Calculated properties

Calculations on MoN (Pnma) (-1.6% [001] uniaxial strain) with AM05 yield a density of states within about 0.2 eV of the Fermi energy of 0.400 states/eV per atom.